Computed values

| crystal | symmetry | case | functional | remark | result |
|---|---|---|---|---|---|
| Pt3In2Sb | Cmcm | (010) surface, 10.6 Å film | HISS | doubtful: it includes the strain energy of another functional's geometry | γ_surf 1.02 J m-2 |
| cubic CdO2 | Pa-3 | N substituting for O, 1 in 16 | DFT-r2SCAN | - | ΔE_sub 2.72 eV |
| rhombohedral MnSnIn4S8 (manganese tin indium sulfide) | R3m | neutral point defect Vac_S (next to 3 In and 1 Sn), 28-atom cell | HSE12 | not the ground state; doubtful: the run may have ended in a false, metastable or unconverged electronic or spin state | total spin magnetic moment of the cell 7.757 μB |
| monoclinic YScIn2N4 (yttrium scandium indium nitride) | P2/m | neutral point defect Vac_In (site 1 of 2), 32-atom cell | DFT-HSE06 | - | calculated maximum gap around the Fermi energy 1.641 eV; calculated HOMO-LUMO gap 0.000 eV; total spin magnetic moment of the cell 3 μB; maximum atom-resolved spin moment 0.444 μB |
| cubic Rb2TaCl6 (rubidium tantalum chloride) | Fm-3m | (111) face, 5.7 Å film | DFT-PBEsol | - | DOS within ~0.2 eV of EF 1.147 states/eV per atom |
| cubic Ti3Cu3O (titanium copper oxide) | Fd-3m | point defect Al_Cu (12-fold site), 1 in 12 | DFT-PBEsol | doubtful: the average over energy may be far from the value at the Fermi level itself, and can even change the other way | DOS within ~0.4 eV of EF 0.863 states/eV per atom |
| body-centered cubic Ta | - | point defect Cu_Ta, 1 in 32 | DFT-HSE06 | doubtful: it includes the strain energy of another functional's geometry | ΔE_sub 0.82 eV |
| tetragonal Ba-Ag-Zn compound BaAg2Zn2 | I4/mmm | - | WC | - | heat of formation -0.19 eV/atom |
| CsI4 | P21/c | (001) surface, 5.1 Å film | DFT-r2SCAN | - | VBM depth below vacuum 5.97 eV |
| tetragonal CdHg2ZnS4 (cadmium mercury zinc sulfide) | I-42m | point defect Sb_S, 1 in 16 | DD-PBE0 | - | calculated HOMO-LUMO gap 0.000 eV; maximum atom-resolved spin moment 0.242 μB |
| Na-Sr-Bi compound NaSrBi | - | slab cut parallel to the (10-10) plane, about 7 Å thick (on the ordered crystal's own axes), with Ba for the outermost Sr | DFT-PBEsol | - | VBM depth below vacuum 2.82 eV |
| HgZn7Se8 | Pm | P substituting for Se (site 3 of 8), 1 in 16 | DFT-PBEsol | doubtful | total spin magnetic moment of the cell 0.393 μB; maximum atom-resolved spin moment 0.074 μB |